We ran r2SCAN on r2SCAN+rVV10 geometries on intact adsorbed Hf(NEtMe)4 on CH3-functionalized a-SiO2 with 4.1 Si-CH3 sites per nm² (at a coverage of 0.69/nm²) (remark: one small patch, and a learned potential made the glass) and found that its vacuum-level shift upon adsorption (vs. the adsorbate-free surface) is 0.11 eV.